DFT results

We ran TPSS on MgAs3P (Pc) and found that its V/N is 22.7 Å³/atom.

When Cu₃AuAg₈ (C2/m) is calculated with SOGGA, the V/N is 15.2 Å³/atom.